DD-r2SCAN run on hexagonal La2O3 (P-3m1), C on La's site, net spin 1 μB at charge 0 and 0 μB at charge -1, in a metastable form at charge 0 (remark: it has rearranged away from the named sites; one charge is never the lowest (negative U); one vibration describes it poorly; the host also self-traps holes; such values missed their lab check) finished: emission FWHM at 0 K for hole capture in charge state -1 = 0.58 eV